First-principles data

Calculations on β-NbPd3 (Pmmn) (r2SCAN structure, axes c < a < b) with LAK + Boltzmann transport with a constant mean free path (remark: the same calculation in r2SCAN missed its lab check; a component's sign depends on the scattering that is assumed; so anisotropic that a polycrystal's value can lie far from the mean) yield an ordinary RH (B ∥ a, B → 0, 295 K) of 3.11 ×10⁻¹⁰ m³/C, an ordinary Hall coefficient R0 at 295 K in a weak field parallel to b (negative for electron-like carriers) of -2.63 ×10⁻¹⁰ m³/C, an ordinary Hall coefficient R0 in the low-field limit (T = 295 K, H ∥ c, negative for electrons) of 4.52 ×10⁻¹⁰ m³/C and an ordinary ⟨RH⟩ (295 K, B → 0, orientation average) of 1.67 ×10⁻¹⁰ m³/C. With rev-vdW-DF2, we obtain for the reaction 3 Ir(CH2CHCH2)3(g) + 5/3 Si3H8(g) → Ir3Si5(s) + 9 CH3CHCH2(g) + 13/6 H2(g) (remark: this method missed its lab check, putting depositions too far uphill) an E_elec(products) − E_elec(reactants) of -12.86 eV, a Gibbs reaction energy at 200 °C, all gases at 1 bar each of -17.25 eV, a Gibbs reaction energy at 300 °C, all gases at 1 bar each of -18.23 eV and a Gibbs reaction energy at 400 °C, all gases at 1 bar each of -19.19 eV.